Calculated properties

- Ge(001)-(2×1):H surface, apart from the reacting sites, reaction Si3H8(g) → Si2H5* + SiH3* (dissociative adsorption; Si2H5 goes to the Ge atom and SiH3 to the Sn atom) at the two atoms of one dimer (bare Ge and bare Sn), surface supercell of 2.56 nm²: HSE06-D3(BJ)//r2SCAN+rVV10 with a ωB97M-V cluster correction (remark: not checked against measurements) E_ads of the unreacted molecule (negative = bound) -0.72 eV
- fluorinated α-Al2O3 (0001) surface with an F coverage of 10.2 nm⁻², ligand transfer F* + SiCl3(CH3) → Cl* + SiFCl2(CH3), which hands Cl to a top Al atom (originally bonded to 2 O and 2 F), cell area 1.37 nm²: HSE06-D3(BJ)//r2SCAN+rVV10 (remark: not checked against measurements; the starting site has a lower form) adsorption energy E_ads prior to reaction, with negative values for exothermic adsorption -0.56 eV, E_rxn, isolated reactants to isolated products -0.34 eV, E(adsorbed products) − E(separated reactants) -0.58 eV, product desorption energy 0.25 eV
- otherwise hydrogen-terminated diamond(110), reaction BH3(g) → BH2* + H* (dissociative adsorption) at two bonded surface atoms (bare C and bare C), surface supercell of 1.07 nm²: rev-vdW-DF2//r2SCAN+rVV10 (remark: not checked against measurements) E_ads of the unreacted molecule (negative = bound) -1.48 eV, reaction energy relative to the separated reactants -3.00 eV
- clean stepped Si(001)-2×1 with rebonded SB steps, reaction Ge2H6(g) → Ge2H5* + H* (dissociative adsorption) at the two atoms of the upper terrace's last dimer (bare Si and bare Si), surface supercell of 4.73 nm²: RPBE//r2SCAN+rVV10 (remark: not checked against measurements; the steps were kept buckled, though a level form with spins is lower in some methods) E_ads of the unreacted molecule (negative = bound) 0.05 eV, reaction energy relative to the separated reactants -1.71 eV
- α-cristobalite SiO2(101) surface with 4.9 single silanol groups/nm², reaction O-SiH3* + MeNH2 → O-SiH2(NHMe)* + H2 (co-reactant's ligand exchange; following O-H* + SiH3(NiPr2) → O-SiH3* + HNiPr2; the grafted Si is bonded to one O of the surface), simulation cell of area 1.63 nm²: HSE06-D3(BJ)//r2SCAN+rVV10 with a CCSD(T) cluster correction (remark: not checked against measurements) binding energy of the reactant to the surface (negative if bound) -0.88 eV, E(separated products) − E(separated reactants) -0.81 eV, energy change on going from infinitely separated reactants to surface-bound products, before any desorb -0.87 eV, desorption energy of the gas-phase product 0.06 eV
- bare (110) face of AlAs, reaction GaCl3(g) → GaCl2* + Cl* (dissociative adsorption; GaCl2 goes to the As atom and Cl to the Al atom) at two bonded surface atoms (bare Al and bare As), simulation cell of area 1.36 nm²: RPBE//r2SCAN+rVV10 (remark: not checked against measurements) binding energy of the reactant to the surface (negative if bound) -1.43 eV
- Ge(001)-(2×1):Cl surface, apart from the reacting sites, reaction GeCl2(g) → GeCl2* (addition to dangling bonds; the Ge atom bridges the two sites) at the two atoms of one dimer (bare Ge and bare Ge), surface supercell of 2.56 nm²: rev-vdW-DF2//r2SCAN+rVV10 (remark: not checked against measurements; one of the step's bonds has already formed) E_ads of the unreacted molecule (negative = bound) -0.39 eV
- ScF3 (100) facet at its site of sixfold coordination, ligand transfer F* + Al(CH3)3 → CH3* + AlF(CH3)2, which hands CH3 to a top Sc atom (originally bonded to 6 F), cell area 1.62 nm²: r2SCAN+rVV10 (remark: not checked against measurements) adsorption energy E_ads prior to reaction, with negative values for exothermic adsorption -1.97 eV, E_rxn, isolated reactants to isolated products 0.53 eV, E(adsorbed products) − E(separated reactants) -1.97 eV, product desorption energy 2.50 eV
- adsorbate-free θ-phase TaN(0001) ending in Ta, etch step CH3Cl(g) → CH3 (on 3 Ta) + Cl (on 3 Ta) (CH3Cl breaking its C-Cl bond), cell area 0.89 nm²: rev-vdW-DF2//r2SCAN+rVV10 (remark: not checked against measurements; its electronic state is in doubt; the surface is metastable, as it has a lower form) adsorption energy E_ads prior to reaction, with negative values for exothermic adsorption -0.95 eV, reaction energy from the separated reactants to the product -4.18 eV
- β-Si3N4(0001) surface with 6.0 NH2/nm² and 6.0 NH/nm², reaction N-H* + Ge(OEt)4 → N-Ge(OEt)3* + EtOH (first ligand exchange), simulation cell of area 1.50 nm²: RPBE//r2SCAN+rVV10 (remark: not checked against measurements) binding energy of the reactant to the surface (negative if bound) 1.14 eV, E(separated products) − E(separated reactants) 0.39 eV, energy of the separated products relative to the separated reactants for the best site identified 0.31 eV, energy change on going from infinitely separated reactants to surface-bound products, before any desorb 0.83 eV, desorption energy of the gas-phase product -0.44 eV
- clean In2O3(111) surface of the bixbyite phase, ligand transfer O* + POCl3 → O-POCl2* + Cl*, which hands Cl to a top In atom (originally bonded to 5 O), cell area 1.78 nm²: r2SCAN+rVV10 (remark: not checked against measurements) adsorption energy E_ads prior to reaction, with negative values for exothermic adsorption -1.10 eV
- Si0.5Ge0.5(100)-(2×1):F (one F per dimer atom), etch step F2(g) → F (on a further Ge) + F (on the site's neighbour Si and a further Ge), with the surface's Si-Ge parted (the first reaction of F2 near the Si-Si back bond of (*Si)2SiF2; once the site has reacted with 1 F2), near the site: one Si that starts bonded to Si at 2.33, Ge at 2.39, Ge at 2.39 and Ge at 2.40 Å, 1.22 nm² cell: r2SCAN+rVV10 (remark: not checked against measurements; one random arrangement of the alloy) adsorption energy ΔE_ads of the unreacted species (more negative = more strongly bound) -0.22 eV, reaction energy from separated reactants to product -4.99 eV